Simulation summary

Q: What does r2SCAN give for As1 H1 Zr1 in P-6m2?
A: The imaginary part of the interband dielectric function at 3 eV is 15 and the imaginary part of the interband dielectric function at 5 eV is 15.